DFT results

SCAN predicts that ruthenium substituting for tungsten in 2H-S2W (P63/mmc) (1 in 8) (remark: doubtful: it includes the strain energy of another functional's geometry) has a substitution energy of 3.01 eV.
rVV10 predicts that bromine substituting for selenium (site 4 of 5) in Hf2S3Se5Zr2 (P1) (1 in 10) has a substitution energy of -0.45 eV.
SevenNet-0 (machine-learned potential) predicts that arsenic substituting for tellurium (site 2 of 3) in Pb6SSe2Te3 (P1) (1 in 6) has a substitution energy of 0.92 eV.
SCAN+rVV10 gives carbon substituting for oxygen (site 8 of 8) in O2Si (C2/m) (1 in 24) (remark: doubtful: it includes the strain energy of another functional's geometry) a substitution energy of 8.15 eV.
GGA-PBEsol predicts that phosphorus substituting for oxygen in alpha-O2Pb (1 in 16) has a substitution energy of 1.63 eV.
DFT-LDA predicts that tungsten substituting for copper in chalcopyrite AlCuTe2 (1 in 8) (remark: doubtful: it includes the strain energy of another functional's geometry) has a substitution energy of 5.00 eV.
r²SCAN predicts that silicon substituting for phosphorus in Al7As6P (Cm) (1 in 5) has a substitution energy of 2.82 eV.
r²SCAN predicts that lutetium substituting for zirconium (site 1 of 4) in Zr5Te6 (zirconium telluride) (P-3m1) (1 in 15) has a substitution energy of -0.31 eV.
rVV10 predicts that bismuth substituting for platinum (site 1 of 2) in TiPt4Se10 (titanium platinum selenide) (P-3m1) (1 in 12) has a substitution energy of 1.08 eV.
vdW-DF2 gives arsenic substituting for antimony in Ba2SbTe5 (I4mm) (1 in 4) (remark: doubtful) a substitution energy of 0.27 eV.
r2SCAN+D3(BJ) predicts that I substituting for S (site 4 of 4) in TaPt3S4Se4 (P3m1) (1 in 12) has a substitution energy of 0.57 eV.
GGA-PBEsol gives tantalum substituting for hafnium in Hf2Si (hafnium silicide) (I4/mcm) (1 in 16) a substitution energy of 0.25 eV.
DFT-LDA gives tellurium substituting for selenium (site 4 of 7) in HfSSe7Sn3 (P3m1) (1 in 21) (remark: doubtful: it includes the strain energy of another functional's geometry) a substitution energy of 0.56 eV.
r²SCAN gives manganese substituting for molybdenum in Ti-Nb-Mo compound TiNbMo (P3m1) (1 in 9) a substitution energy of 0.66 eV.
r²SCAN gives Ru substituting for Os in OsSi (Pm-3m) (1 in 16) a substitution energy of -0.59 eV.
SevenNet-l3i5 (machine-learned potential) gives gold substituting for scandium (site 2 of 3) in B-type O3Sc2 (C2/m) (1 in 12) a substitution energy of 9.13 eV.
GGA-PBEsol predicts that Au substituting for Ti in MoSi2-type Ti2Pd (I4/mmm) (1 in 18) has a substitution energy of 0.37 eV.
GGA-PBEsol gives In substituting for Cd (site 1 of 3) in Mg3Cd3Se2Te4 (P3m1) (1 in 9) (remark: doubtful) a substitution energy of 0.98 eV.
r²SCAN gives yttrium substituting for hafnium in Hf-Cr-Al compound HfCr2Al5 (C2/m) (1 in 4) (remark: doubtful: the cells may be in different spin or electronic states, so their differences needn't come from the stated change) a substitution energy of -3.88 eV.
r²SCAN predicts that gold substituting for copper (4-fold site) in Sr2AgCu3As4 (strontium silver copper arsenide) (C222) (1 in 9) has a substitution energy of -0.10 eV.
r²SCAN gives N substituting for O (next to 1 H and 1 P) in ferroelectric RbH2PO4 (Fdd2) (1 in 16) a substitution energy of 4.70 eV.
AM05 predicts that tantalum substituting for niobium in YNbN2 (yttrium niobium nitride) (P63/mmc) (1 in 8) (remark: doubtful: it includes the strain energy of another functional's geometry) has a substitution energy of -0.13 eV.
DFT-LDA predicts that cobalt substituting for ruthenium in YRuP (yttrium ruthenium phosphide) (P-62m) (1 in 9) (remark: doubtful: it includes the strain energy of another functional's geometry) has a substitution energy of 0.48 eV.
GAM gives cadmium substituting for indium (site 1 of 2) in In4GaAl3Sb8 (indium gallium aluminum antimonide) (R3m) (1 in 8) (remark: doubtful: it includes the strain energy of another functional's geometry) a substitution energy of 0.48 eV.